First-principles data

Q: What does r2SCAN+rVV10 give for layered hexagonal AlN co-doped with 4.17 cat% Ca and 4.17 cat% Zr, held flat (zero external stress, random alloy modelled by one Al₄₄Ca₂Zr₂N₄₈ SQS)?
A: The effective coordination number of Al is 4.6, the mean interatomic distance from Al to its bonded neighbors is 1.953 Å, the effective coordination number of Ca is 5.0, the mean interatomic distance from Ca to its bonded neighbors is 2.212 Å, the effective coordination number of Zr is 4.9 and the mean interatomic distance from Zr to its bonded neighbors is 2.097 Å.

Q: What does ωB97M-V//ωB97X-D3(BJ) give for the formation of MoOI₂ and CO₂ from MoO₂I₂ and CO by gas-phase O-atom transfer?
A: The Eckart transmission coefficient at 100 °C for the highest-energy transition state of the singlet path is 1.2, the Eckart transmission coefficient at 200 °C for the highest-energy transition state of the singlet path is 1.1, the Eckart transmission coefficient at 300 °C for the highest-energy transition state of the singlet path is 1.1 and the Eckart transmission coefficient at 400 °C for the highest-energy transition state of the singlet path is 1.1.

Q: What does rev-vdW-DF2 give for the reaction SiF4* → SiF3* + F* on Mo(321) precovered with 16.2 Si per nm² (1.11 nm² cell) (remark: this method missed its lab check on clean surfaces' barriers; the surface itself rearranges)?
A: The reverse barrier height, Eb,rev, from products at infinite separation on the surface is 1.40 eV.

Q: What does DFT (LDA) give for SrZrO₃ perovskite (film orientation: (001), biaxial strain: -3%, SG: P21/m, axes: pseudocubic, a ≤ b) (remark: the same calculation in PBEsol on the r2SCAN+rVV10 structure missed its lab check)?
A: The clamped-ion permittivity ε∞,a is 4.68, the ε∞ (E ∥ b) is 4.66 and the high-frequency dielectric constant along c is 4.71.

Task: estimate the rev-vdW-DF2 result for Al(dmap)Cl adsorbed on Al/Ni-terminated NiAl(110) (dmap: 1-dimethylamino-2-propoxide).
Answer: shortest adsorbate-to-substrate Al–Ni bond distance 2.31 Å, d_min(Al_ads-Al_surf) 2.86 Å, shortest adsorbate-to-substrate O–Al bond distance 1.94 Å, longest C-C bond length in the adsorbate 1.53 Å, Al–O bond length in the adsorbate 1.84 Å and C–O bond length in the adsorbate 1.44 Å

Q: What does r2SCAN+rVV10 with HSE06 band edges give for a Mg interstitial (Mgᵢ) in 2H-tungsten(IV) selenide (remark: a further charge may be stable; a lower state may be missing)?
A: The most positive thermodynamically stable charge state is 2 e and the minimum stable charge q_min is 0.00 e.

Q: What does DFT (r2SCAN) give for a Zn atom (bonded to 4 O; 3.29 Å from the defect) at an O vacancy (charge +2; the missing O was bonded to 1 In and 2 Ga; nearest metals Ga at 2.6 Å, In at 2.7 Å, Ga at 2.8 Å, Zn at 3.3 Å and Ga at 3.3 Å) in In-Ga-Zn oxide (amorphous, 2:1:2 metal atomic ratio) (remark: such values missed their lab check; a learned potential made the glass; the sign means little, as η is near 1)?
A: The C_Q(⁶⁷Zn) is -19.3 MHz and the quadrupole asymmetry parameter η is 0.93.

Q: What does RPBE//rev-vdW-DF2 give for an adlayer of CO on Mo/Si-terminated tetragonal MoSi2(110) (1.25 nm² cell) (remark: not checked against measurements)?
A: The ΔE_ads per adsorbate (mean, 0.8 nm^-2, negative = exothermic) is -1.62 eV, the ΔE_ads per adsorbate (mean, 2.4 nm^-2, negative = exothermic) is -1.63 eV, the ΔE_ads per adsorbate (mean, 5.6 nm^-2, negative = exothermic) is -1.66 eV, the ΔE_ads per adsorbate (mean, 6.4 nm^-2, negative = exothermic) is -1.46 eV, the ΔE_ads per adsorbate (mean, 8.0 nm^-2, negative = exothermic) is -1.12 eV and the ΔE_ads per adsorbate (mean, 11.2 nm^-2, negative = exothermic) is -0.66 eV.